Calculated properties

θ-Al2O3 in C2/m, Ga on Al's site next to Hf on Al's site, in its lowest form at each charge / HSE06 hybrid DFT (remark: not checked against measurements) / lowest principal value of the elastic dipole tensor for q = +1, EF = E_VBM (positive = expansive): 14.7 eV / intermediate principal value of the force dipole tensor (elastic dipole, positive for dilation of the crystal) in the +1 charge state, EF at the valence band top: 17.5 eV / largest principal value of the elastic dipole tensor in charge state +1 with the Fermi level at the VBM (positive for lattice expansion): 19.3 eV
zinc-blende GaP in F-43m, Ir replacing Ga (Ir_Ga) / r²SCAN with HSE06 band edges / lowest stable charge state: -2 e
the aqueous cleavage of the Si-N bond of Si(OSiH3)(NH2)2-NHSiH3 (a cluster model of silicon oxynitride) by water (helped by NH3), 3 further explicit waters, etchant at 1 mol/L, associative path / ωB97M-V/SMD//B3LYP-D4 (remark: this method missed its lab check) / G_rel of the reactant complex (RC) at 25 °C, with the infinitely separated reactants set to zero: 25.2 kJ/mol / first transition-state free energy referenced to the reactants at infinite separation (silicon–oxygen bond formation, 25 °C): 50.3 kJ/mol / ΔG(INT1, adduct) at 25 °C relative to separated reactants: 47.6 kJ/mol / second-intermediate free energy referenced to the free reactants (adduct, 25 °C): 47.2 kJ/mol / free energy of adduct intermediate IM3 with respect to the isolated reactants at 25 °C: -4.4 kJ/mol / G(TS4) − G(separated reactants) for H transfer at 25 °C: 49.1 kJ/mol
isolated Ga atom on pristine Pnma-NiSi(010) (b < a, c) / r²SCAN+rVV10 (remark: this method missed its lab check on barriers; probably depends on the cell's size; the thin slab distorts; the surface is metastable, as it has a lower form) / lowest-barrier direction's hop activation energy: 0.547 eV / second-lowest directional hopping barrier for surface diffusion: 1.041 eV
wurtzite GaN with In on 16.7% of the cation sites, (0001) film at -2% biaxial strain, one quasi-random Ga40In8N48 cell, uniform polarization reversal through the layered hexagonal structure / r²SCAN+rVV10 / mean anion displacement relative to the cations: 1.367 angstrom / anion effective charge Z_eff averaged over its displacement: -2.91 e
gas-phase ligand exchange Rh(Me-amd)(CO)2 + Si2H6 → RhH(CO)2 + CH3NC(CH3)N(CH3)SiH2SiH3, Me-amd: N,N'-dimethylacetamidinate / PW6B95-D3(BJ)//ωB97X-D3(BJ) (remark: not checked against measurements) / ΔrH(298 K): 70.5 kJ/mol
wurtzite ZnO with Ge on 2.08% of the cation sites and compensating vacancies on 2.08% of the cation sites, stress-free, one quasi-random Zn46GeO48 cell, single domain / r²SCAN+rVV10 (remark: this method missed its lab check) / piezoelectric charge coefficient (d33): 13.2 pm/V / piezoelectric charge coefficient (d31): -6.6 pm/V / piezoelectric charge coefficient (d15): -14.8 pm/V / clamped-film piezoelectric coefficient d33,f along c: 6.33 pm/V
germanium dangling bond back-bonded to three germanium atoms near the interface of Al2O3 with Ge(001), 0.7 Å into the Ge from interface 1, the upper (001) face of Ge against Al2O3, total charge 0, reaction: Ge-H + H′2 → Ge-H′ + HH′ / r2SCAN meta-GGA (remark: one path at one site in one model; an end point may not be fully relaxed; the path dips below its start; not checked against measurements) / ΔEIS relative to a lone neutral passivated DB and H2 gas: 0.09 eV
wurtzite GaN in P63mc, In on Ga's site next to Li on Ga's site, charge 0, spin 1, about C1 symmetry, nucleus: Ga with 4 N at 1.93 to 1.95 Å, 3.32 Å from the atom with the most spin / PBEsol on HSE06 geometries / e²qQ/h for ⁶⁹Ga: 10.1 MHz / spin density integrated over the atom's Voronoi cell: 0.000 electrons
Zn0.67Mg0.33O (wurtzite), Sr content 16.7% of cation sites, fully relaxed, single Zn24Mg16Sr8O48 SQS / DFT-LDA (remark: the same calculation in r2SCAN+rVV10 missed its lab check) / ε∞,⊥: 3.91 / ε∞ parallel to c: 3.96
CF3C(O)CHC(CF)O adsorbed on Al/Cu-terminated θ-CuAl2(101) / rev-vdW-DF2 / shortest adsorbate-to-substrate O–Al bond distance: 1.80 angstrom / shortest adsorbate-to-substrate C–Al bond distance: 2.02 angstrom / shortest adsorbate-to-substrate C–Cu bond distance: 2.22 angstrom / longest O-C bond length in the adsorbate: 1.38 angstrom / largest C-C bond length inside the adsorbate: 1.52 angstrom / longest C-F bond length in the adsorbate: 1.39 angstrom
a-InGaZnO4 (low density, 5.53 g/cc), In atom (neighbours O at 2.06, 2.11, 2.19 and 2.28 Å; H at 1.80 Å; nearest metal Ga at 3.23 Å; 1.8 Å from the defect) at an O vacancy holding one H (charge 0; as H on metal; the missing O was bonded to 4 In; nearest metals In at 2.2 Å, In at 2.3 Å, In at 2.6 Å, In at 2.7 Å and Ga at 3.6 Å) / HSE06 on r²SCAN geometries (remark: not checked against measurements; a learned potential made the glass; this method's Ga and In couplings were 30 to 70% too small in two measured radicals; the isotropic part lacks core polarization; this form is never the stable one in HSE06) / ¹¹⁵In isotropic hyperfine coupling constant: 350 MHz / ¹¹⁵In A-tensor principal value (smallest by absolute value): 337 MHz / ¹¹⁵In hyperfine coupling tensor principal component (intermediate in magnitude): 338 MHz / A_max(¹¹⁵In) (hyperfine principal value of largest magnitude): 375 MHz
OH-terminated m-HfO2(001) (7.6 bridging OH nm⁻²), surface O atom (bonded to Hf, and to C of the adsorbate; 0.9 Å above the adsorbate-free surface's top heavy atom) beside intact adsorbed CO2, at a coverage of 0.95/nm² / HSE06 ΔSCF on r²SCAN+rVV10 geometries (remark: its lab check passed, but had no case like this; a bond of the surface opens) / O 1s binding energy (referenced to the vacuum level of the adsorbate-free surface, calibrated to one measured line): 536.56 eV / O 1s binding energy shift relative to the substrate peak: 1.25 eV
α-cristobalite SiO2(101) with 4.9 single silanols per nm², band of the bend of OH bonded to Ir and Si (one mode per cell) at the reacting site after the step O-H* + Ir(EtCp)(cod) → O-Ir(cod)* + EtCpH (cod = 1,5-cyclooctadiene), 1.6 nm² cell / DFT (PBEsol) (remark: not checked against measurements; another conformer than in r2SCAN+rVV10; the product may have lower forms) / out-of-plane IR intensity per cell: 76 km/mol
layered hexagonal GaN doped with 33.3 cat% Gd, held flat, epitaxially strained to the (0001) plane of the wurtzite phase at -1% biaxial strain, single Ga32Gd16N48 SQS / r²SCAN+rVV10 / unit-cell volume per cation site: 27.33 Å^3 / c-to-a ratio: 1.649 / half the trace of the in-plane stress tensor (tensile positive): -10.6 GPa
diamond cubic Si in Fd-3m, Ge on Si's site next to interstitial F, net spin 1 μB at charge 0 and 0 μB at charge -1, in a metastable form at charge 0 / HISS (remark: one charge is never the lowest (negative U); the pair isn't bound at some charges) / mass-weighted lattice relaxation ΔQ between the 0 and -1 charge states: 1.86 amu^½ Å / largest single-atom relaxation between charge states 0 and -1: 0.16 angstrom
interstitial H in amorphous In2O3 (in cells of 150 atoms) / r2SCAN meta-GGA (remark: a learned potential made the glass; not checked against measurements) / standard deviation among sites of the lowest single-hop oxygen-to-oxygen proton hopping barrier, charge state +1: 0.25 eV
amorphous Ga2O3, Ga atom (bonded to 4 O; to 5 O without the defect; 3.67 Å from the defect) at an O vacancy (charge 0; the missing O was bonded to 4 Ga; nearest metals Ga at 2.0 Å, Ga at 2.1 Å, Ga at 2.3 Å, Ga at 2.3 Å and Ga at 3.1 Å) / LAK on r²SCAN geometries (remark: such values missed their lab check; a learned potential made the glass) / quadrupole interaction constant C_Q of the ⁷¹Ga nucleus: 16.6 MHz
gas-phase dissociative ionization e⁻ + SbMe2(NHtBu) → SbMe(NHtBu) + CH3⁺ + 2 e⁻ / CCSD(T)//ωB97X-D3(BJ) (remark: not checked against measurements) / thermodynamic threshold (T = 0 K): 12.25 eV
unsupported 6-cation-layer (010) slab cleaved from ferroelectric o-ZrO2 (Pca21), polar axis c, 2×1 cell, bare, doped with 1 Al for Zr and 1 interstitial H per 54 Å² cell, dopants in the middle layers / r²SCAN+rVV10 (remark: not checked against measurements) / site-averaged aluminum effective coordination number: 4.9 / ⟨d_bond⟩ of Al: 1.868 angstrom / average Bader charge of Al: 2.50 e / shortest Al–H distance: 2.19 angstrom / average bond vector change in regions remote from the dopants: 0.13 angstrom
Sn–O bond cleavage in Sn(OH)3-OSn(OH)3 (a cluster model of SnO2) by H3PO4 in aqueous solution, microsolvated by 4 extra waters, 1 mol/L etchant, metal binds the entering ligand first / ωB97M-V/SMD//B3LYP-D4 (remark: this method missed its lab check; the change with temperature is unreliable; rough, as its top isn't a saddle; the metal has fewer neighbors than in many solids, so may react far more easily than its film; the metal may hold too few waters; ωB97M-V's barriers on metals are below measured ones; forms with a further bridge, which can be much lower, were left out) / ΔG‡ at 80 °C (maximum rise in G from the reactants or any prior minimum): 44.2 kJ/mol / per-bond log10 TST rate (rate in s⁻¹) for 1 M etchant at T = 80 °C: 6.3 / ΔG‡ at 160 °C (maximum rise in G from the reactants or any prior minimum): 44.0 kJ/mol / per-bond log10 TST rate (rate in s⁻¹) for 1 M etchant at T = 160 °C: 7.6
interfacial N dangling bond backed by three Al, with F added, in Al2O3/Al0.25Ga0.75N(0001), distance from interface 2 1.3 Å, within Al0.25Ga0.75N, (000-1) N-face in contact with Al2O3 / HISS (remark: one site in one model; shallow levels aren't counted; a lower structure may be missing; the passivant doesn't stay bonded at the defect; the defect moves or rebonds away from this site) / charge state with minimum formation energy at the Al0.25Ga0.75N VBM: 0.00 e / q(EF = E_CBM), Al0.25Ga0.75N: -2 e
amorphous InGaO_x (In/Ga = 1/2), H atom (neighbours Ga at 1.56 Å (which has 4 O); nearest O at 2.42 and 2.55 Å) at interstitial H (charge -1; as H on metal; nearest metals Ga at 1.6 Å, In at 2.5 Å, Ga at 2.7 Å, Ga at 2.8 Å and In at 3.5 Å) / LAK on r²SCAN geometries (remark: such values missed their lab check, which had only other elements; a learned potential made the glass; usually not the lowest form at this charge; includes a lasting rearrangement of the glass) / quadrupolar coupling C_Q(²H): 0.085 MHz / quadrupolar asymmetry: 0.08
2H-MoS2 (P63/mmc) with Sb on 1% of the S sites (3.7×10²⁰ cm⁻³), bulk layered crystal, periodic array of neutral dopants, at the undoped r2SCAN+rVV10 lattice, no spin-orbit coupling / LAK on r²SCAN+rVV10 geometries (remark: the same calculation in HSE06 missed its lab check) / optical m* (undoped host, RBA, same hole density p): 0.780 mₑ / unscreened plasma frequency ħω_p (rigid-band model of the undoped host, same hole density): 0.808 eV